ZnAu2Sc (Fm-3m), (110) surface, slab thickness = 9.2 Å by HISS (remark: doubtful: it includes the strain energy of another functional's geometry) => E_surf 1.17 J/m2
CuNi2Ti (P4/mmm), (110) surface, slab thickness = 6.4 Å by GGA-PBEsol => E_surf 1.95 J/m2
CuRu (P-6m2), (11-20) surface, slab thickness = 3.9 Å by MACE-MPA-0 (machine-learned potential) => E_surf 2.03 J/m2
MnCrVSi (F-43m), (110) surface, slab thickness = 4.0 Å by r²SCAN (remark: doubtful) => E_surf 2.20 J/m2
RuSc4Mg3 (P4/mmm), (110) surface, slab thickness = 9.1 Å by r²SCAN => E_surf 1.31 J/m2
CoRuMgSi (F-43m), (110) surface, slab thickness = 12.3 Å by r²SCAN => E_surf 1.91 J/m2
orthogersdorffite (nickel sulfarsenide), (100) surface, slab thickness = 11.2 Å by SevenNet-0 (machine-learned potential) => E_surf 0.31 J/m2
B20 AlPt (P213), (001) surface, slab thickness = 9.7 Å by SevenNet-0 (machine-learned potential) => E_surf 0.99 J/m2
NbRb2O3F (I4mm), (100) surface, slab thickness = 8.0 Å by HSE => E_surf 0.44 J/m2
Sr4CaZn (P4/mmm), (110) surface, 11.1 Å film by HSE (remark: doubtful: it includes the strain energy of another functional's geometry) => E_surf 0.39 J/m2
Ga3ZnLa (P21/m), (001) surface, slab thickness = 11.4 Å by GGA-PBEsol => E_surf 1.04 J/m2
NiIr (R-3m), (10-10) surface, slab thickness = 3.8 Å by MACE-MPA-0 (machine-learned potential) => E_surf 2.34 J/m2
YScIr (Pnma), (010) surface, 12.7 Å film by r²SCAN+SOC => E_surf 1.30 J/m2
palladium monotelluride (R3m), (11-20) surface, slab thickness = 5.5 Å by GGA-PBEsol => E_surf 0.58 J/m2
Ru5Cr8 (R-3m), (10-11) surface, slab thickness = 7.9 Å by mBEEF (remark: doubtful: it includes the strain energy of another functional's geometry) => E_surf 2.90 J/m2
scandium(III) telluride (P21/m), (010) surface, slab thickness = 10.1 Å by HSE => E_surf 0.58 J/m2